Calculated properties

[r²SCAN+rVV10] Ge1 Pb1 S3 (P21/c): formation energy relative to the convex hull = 0.0 meV/atom, atomisation energy per atom = 3.82 eV per atom, density ρ = 5.02 g/cc, SOC-corrected formation energy = -0.496 eV per atom; vs experimental value: density 5.05 g/cm³ (monoclinic)
[r²SCAN+SOC] K3Ta(O2)4 (I-42m): magnitude of the valence-band spin splitting = 0.00 meV, energy separation of the spin-split conduction bands = 0.00 meV
[r²SCAN+rVV10] PtC2N2H8Cl2 (P-1): m_e* (DOS) = 4.7 m0, conduction-band effective DOS at room temperature = 2.6e+20 cm^-3, energy of the next conduction band above the lowest one = 0.14 eV, hole mass = 0.83 m0, effective hole mass for density of states calculations = 6.0 m0, effective DOS N_v (T = 300 K) = 3.7e+20 cm^-3
[r2SCAN] Y2Mn3RuGe4 (P-4m2): d ln M/d ln V = 0.72, bulk modulus = 104 GPa